compound, space group, theory, remark, bulk modulus [GPa], experiment
PdPt8, No. 139, DFT-PBEsol, -, 280, -
Pb7S5Se2, P-1, DFT-PBEsol, doubtful: it relaxed to a cell whose proportions differ from the given one's by over 8%, 58, -
ordered Ba2.5Ca0.5Mg2, No. 123, MACE-MPA-0 (machine-learned potential), -, 17, -
ScTi4In5, P4/mmm, DFT-PBEsol, -, 102, -
thortveitite-type YPS, -, DFT-PBEsol, -, 145, "Y2Si2O7 (γ, P21/c): bulk modulus 112 GPa (ceramic)"
CdPb2Te3, No. 71, PET-MAD-S 1.6 (machine-learned potential), -, 41, -
In3Mg4, No. 176, PET-MAD-S 1.6 (machine-learned potential), -, 42, -
Cs3H2F, No. 71, PET-MAD-S 1.6+D3(BJ) (machine-learned potential), -, 13, -
ordered GaSe0.25S0.75, No. 8, r2SCAN+D3(BJ), -, 34, -
La8P4SeS2, No. 12, DFT-PBEsol, -, 72, -
Ni2SrSb2, No. 129, PET-OMat-S (machine-learned potential), -, 76, -
MoNb5C6, No. 189, DFT-PBEsol, -, 299, -
Sc2WBiO8, Cmmm, MACE-MPA-0 (machine-learned potential), -, 150, -
CrNb3, No. 12, DFT-r2SCAN, -, 187, -
BiCaS2Cl, No. 12, DFT-PBEsol, -, 33, -
FrPbSb, C2/m, PET-MAD-S 1.6 (machine-learned potential), -, 13, -
Pt10CdSbSi2, I4/mmm, DFT-PBEsol, -, 226, -
SnPt5, No. 65, PET-OMAD-S (machine-learned potential), -, 229, -
Po2Bi2S, No. 166, DFT (LDA), -, 46, -
Zn4Cr3Hf5N4, No. 8, MACE-MPA-0 (machine-learned potential), -, 114, -
Al2Mo3Ti3, No. 155, DFT-PBEsol, -, 171, -
Sr2PdAuIn4, Amm2, DFT-PBEsol, -, 54, -
Al4Co5W, No. 123, DFT-PBEsol, -, 216, -
PtNiHf4Si6, No. 42, PET-OMat-S (machine-learned potential), -, 157, -